Computed values

| crystal | space group | method | refractive index | linear birefringence | experiment |
|---|---|---|---|---|---|
| LiTmO2 | Pnma | r2SCAN, of the electrons alone | 1.867 | 0.102 | - |
| ordered Cd0.5Zn0.5S2C2N2 | I-4 | r2SCAN, of the electrons alone, at long wavelengths | 1.783 | 0.122 | - |
| NaBi2O2Cl3 | I4/mmm | r2SCAN, of the electrons alone, at long wavelengths | 2.099 | 0.316 | - |
| Sc8O11 | P-1 | r2SCAN, of the electrons alone, at long wavelengths | 2.377 | 0.125 | - |
| BiRhTe | P213 | r2SCAN, of the electrons alone, at long wavelengths | 5.721 | 0.000 | - |
| marcasite-type OsP2 | Pnnm | r2SCAN, of the electrons alone, at long wavelengths | 4.020 | 0.463 | - |
| Ba(OH)F | Pmn21 | r2SCAN, of the electrons alone, at long wavelengths | 1.547 | 0.037 | - |
| ThHf(CN2)N2 | Cmcm | r2SCAN, of the electrons alone, at long wavelengths | 2.469 | 0.665 | - |
| Pb2(BO3)F | Cm | r2SCAN, of the electrons alone, at long wavelengths | 1.913 | 0.182 | - |
| Na3TaO4 | C2/m | r2SCAN, of the electrons alone, at long wavelengths | 1.639 | 0.073 | - |
| TlAgHfTe3 | P21/m | PBEsol, of the electrons alone, at long wavelengths | 4.099 | 0.982 | - |
| B2SO6 | I-42d | r2SCAN, of the electrons alone, at long wavelengths | 1.643 | 0.019 | - |
| BaPb2IF5 | P4/nmm | r2SCAN, of the electrons alone, at long wavelengths | 1.958 | 0.134 | - |
| Ca2MgN2 | Cmc21 | r2SCAN, of the electrons alone, at long wavelengths | 2.367 | 0.087 | - |
| BaLa2S4 | I-42d | r2SCAN, of the electrons alone, at long wavelengths | 2.551 | 0.024 | - |
| alpha-ZnP2O6 | - | r2SCAN, of the electrons alone, at long wavelengths | 1.663 | 0.018 | ZnP2O6 (amorphous): refractive index = 1.526 (at 546.1 nm) |